hexagonal Si3N4 (10-10)/cubic BeS (110) interface
functional: r2SCAN+rVV10
ideal work of separation: 1.13 J/m2
shortest interatomic distance across the interface: 1.59 Å
interface dipole barrier: -0.51 eV

fcc Rh (111)/monoclinic B4C (010) interface
functional: r2SCAN+rVV10
remark: this method failed a lab check: work of separation
ideal work of separation: 4.45 J/m2

hexagonal GaN (0001)A/fluorite CaF2 (111)
functional: r2SCAN+rVV10 with HSE06 band edges
VBM of the film relative to the substrate: 2.16 eV
CBM of the film relative to the substrate: -4.14 eV

interfacial H interstitial, TiN(111) on Si(111), sheet concentration of 1.95×10¹⁴ atoms/cm²
functional: HSE06 hybrid DFT
remark: another sort of site lies lower; an idealized interface; the same calculation in r2SCAN failed its lab check
electron Schottky barrier height shift, doped minus undoped: 0.10 eV